Calculated properties

* amorphous InGaZnO4 (cooled at 270 K/ps), O atom (neighbours Ga at 1.84 Å (which has 4 O), Zn at 1.94 Å (4 O), Zn at 1.97 Å (4 O), In at 2.52 Å (6 O)), defect-free, quenched sample 5: r²SCAN ΔSCF (remark: not checked against measurements; a learned potential made the glass) O 1s chemical shift in binding energy, referenced to the average of all O sites in the defect-free film 0.48 eV